According to HISS, orthorhombic Ag1 Hf1 Sc1(110) surface (No. 62) (8.5 Å film) has a calculated band gap of 0.0 eV.

At the PBEsol+DMFT level, a thin (100)-oriented layer of Co1 Rh2 Se6 (about 9 Å thick (on the ordered crystal's own axes), with Te for the outermost Se) shows a calculated band gap of 0.0 eV.

According to HSE06, rhombohedral Al3 Cu3 Ni1 (No. 160) has a calculated band gap of 0.0 eV.

At the r²SCAN level, tetragonal Cu1 Ni5(110) surface (No. 123) (3.5 Å film) shows a calculated band gap of 0.0 eV.

According to HSE06, the (101) surface of AuGaSe2 (I-42m) (10.3 Å film) has a calculated band gap of 2.6 eV.

At the HSE12s level, rhombohedral Nb5 Ta2(0001) surface (No. 166) (13.3 Å film) shows a calculated band gap of 0.0 eV.

At the GW (G0W0 from r²SCAN) level, Ba4SrMg3Si4 (Pm) shows a calculated band gap of 0.4 eV.

According to HSE06+D3, a freestanding sheet of orthorhombic NaCN4H3O (No. 51) (1 layer) has a calculated band gap of 5.9 eV.

At the HISS level, tetragonal Nb2 Pt1 (No. 129) shows a calculated band gap of 0.0 eV. In experiments on Nb2 Pt1 (P42/mnm), the band gap is 0 eV (a metal, no gap).

At the HSEsol level, β-zinc molybdate(001) surface (7.3 Å film) shows a calculated band gap of 3.8 eV. When bulk ZnMoO4 (wolframite, P2/c) is measured, the band gap is 3.22 eV.

At the r²SCAN level, tetragonal Ga2 Nb1 Ta2(100) surface (No. 127) (6.8 Å film) shows a calculated band gap of 0.0 eV.

According to HSE12, the (110) surface of Hf2Pt2GaBi (I-42d) (6.7 Å film) has a calculated band gap of 0.0 eV.

At the vdW-DF3-opt2 level, monoclinic Ba1 Ga5 Ir2 (No. 12) shows a calculated band gap of 0.0 eV.

According to HISS, tetragonal Te4 Ti5 (No. 87) has a calculated band gap of 0.0 eV.

At the HSE06 level, a thin (100)-oriented layer of copper niobate (about 11 Å thick (on the ordered crystal's own axes), with Se for the outermost O) shows a calculated band gap of 0.0 eV.

At the PBEsol level, the (010) surface of Ba2Zn2Al (C2/m) (9.9 Å film) shows a calculated band gap of 0.0 eV.

According to HSE06, tetragonal Hf1 In1 Pd2(110) surface (No. 123) (9.5 Å film) has a calculated band gap of 0.0 eV. In experiments on bulk Hf1 In1 Pd2 (Heusler, Fm-3m), the band gap is 0 eV (a metal, no gap).

According to HSE06, the (100) surface of Ag13In2 (P-1) (9.9 Å film) has a calculated band gap of 0.0 eV.

At the MS-PBEl level, tetragonal Ag2 Au1 Sn1(100) surface (No. 119) (8.6 Å film) shows a calculated band gap of 0.0 eV.

According to HSE06, monoclinic Ga1 In1 P1 Sb1(010) surface (No. 8) (6.3 Å film) has a calculated band gap of 0.8 eV.

At the r²SCAN+SOC level, tetragonal Al2 Nb3 (No. 127) shows a calculated band gap of 0.0 eV.

At the PBEsol level, rhombohedral Ba1 In1 Rh2 (No. 166) shows a calculated band gap of 0.0 eV.

According to HSEsol+SOC, a freestanding sheet of trigonal Hf2 S3 Se3 Zr1 (No. 157) (1 layer) has a calculated band gap of 1.3 eV.

At the r²SCAN+rVV10 level, the (11-20) surface of BaPtTeO6 (P312) (7.9 Å film) (remark: doubtful: the cells may differ in a second way, such as a distortion that only some of them made, so their differences needn't come from the stated change) shows a calculated band gap of 0.8 eV.